First-principles data

Compound & Symmetry & Method & Remark & top zone-centre optical mode [cm^-1] \\
\hline
CoCuAl & P3m1 & DFT (PBE) & without LO-TO splitting & 319 \\